Simulation summary

Ba1 H1 Lu1 Te2 in P4/mmm, #123 | PBEsol | mean electron mass: 0.21 m_e
B-Ta2O5 | WC | mean electron mass: 1.70 m_e
Pb4 S1 Se1 Te2 in C2, #5 | PBEsol (remark: doubtful: the gap is so narrow that the bands may be inverted) | mean electron mass: 0.14 m_e
Br1 Ca1 P1 Sr1 in R3m, #160 | PBEsol | mean electron mass: 0.44 m_e
In1 S3 Sb1 Se1 in P1, #1 | LDA | mean electron mass: 0.34 m_e
6H-SiC, applied [1-100]–[11-20] shear of +2.25% | r2SCAN | mean electron mass: 0.49 m_e; vs lab value: unstrained SiC (6H, P63mc): electron mass 0.69 m_e
Al3 Au1 O6 in P-1, #2, at p = 2 GPa | r2SCAN | mean electron mass: 2.39 m_e
La2Te2S in R-3m, +1.5% biaxial strain in the (0001) plane | r2SCAN+D4 | mean electron mass: 0.68 m_e
CuAgCdSiSe2Te2 in Aem2 | r2SCAN | mean electron mass: 0.10 m_e
Ge2 O6 Sn3 Zn1 in P4mm, #99, at p = 0.5 GPa | r2SCAN+rVV10 | mean electron mass: 0.38 m_e
Cs2NaNF6 in Fm-3m | r2SCAN+D3(BJ) | mean electron mass: 1.63 m_e
Cd1 Pb6 S7 in I4/mmm, #139 | r2SCAN | mean electron mass: 0.26 m_e
As1 Be1 K4 P1 in R3m, #160 | PBEsol | mean electron mass: 0.28 m_e
F3 P1 in Ama2, #40, -0.75% equibiaxial strain in (100) | r2SCAN+D4 | mean electron mass: 1.85 m_e
C4H3N3 in Pc, #7, uniaxial strain ∥ [001]: +3% | HSE06+D3 | mean electron mass: 2.74 m_e
Mg2SnGeP4 in I-4 | WC (remark: doubtful) | mean electron mass: 0.21 m_e